Task: estimate the LAK on r²SCAN geometries result for an O atom (bonded to 1 In, 2 Ga and 1 Zn; 2.99 Å from the defect) at an O vacancy holding one H (charge -1; as H on metal; the missing O was bonded to 3 In; nearest metals In at 1.9 Å, In at 1.9 Å, In at 2.0 Å, Zn at 2.9 Å and Ga at 3.5 Å) in amorphous InGaZnO$_{4}$ generated with a cooling rate of 3 K/ps (remark: such values missed their lab check; a learned potential made the glass; metals trap two of the electrons, and in HSE06 such forms are almost never as stable as charge +1; includes a lasting rearrangement of the glass).
Answer: quadrupole coupling C_Q of ¹⁷O -2.06 MHz

Task: estimate the r²SCAN with semicore states result for an O atom (bonded to 3 In at 2.07 to 2.25 Å) in a-InGaO (In:Ga = 3:1) (quenched structure 4, no defects) (remark: such values missed their lab check; a learned potential made the glass).
Answer: quadrupole coupling C_Q of ¹⁷O -3.22 MHz

Q: What does LAK on r²SCAN geometries give for an O atom (bonded to 1 In and 3 Zn at 1.91 to 2.22 Å) in amorphous mixed oxide of indium, gallium and zinc in the atomic proportions 3:1:2 (quenched structure 6, no defects) (remark: such values missed their lab check; a learned potential made the glass)?
A: The quadrupole coupling C_Q of ¹⁷O is 4.18 MHz.